{"compound": "Ba2 P1 Sb2 Sc2", "space_group": "I4/mmm, tetragonal", "method": "r2SCAN", "volume [Å³ per atom]": 31.4}
{"compound": "rock-salt ZrC", "space_group": "Fm-3m", "system": "Cd substituting for Zr, 25% Cd", "method": "r2SCAN", "density of states within about 0.4 eV of the Fermi level [states/eV per atom]": 0.318}